First-principles data

With PBEsol, we obtain for Cu2CdSiO2Te2 (No. 5) a cell volume per atom of 19 Å³ per atom.

Calculations on Ba3SrFe2Se9 (No. 156) with r2SCAN (remark: not the ground state) yield a DOS near EF (about ±0.4 eV) of 0.495 states/eV per atom and a highest spin moment of any atom of 3.436 μB.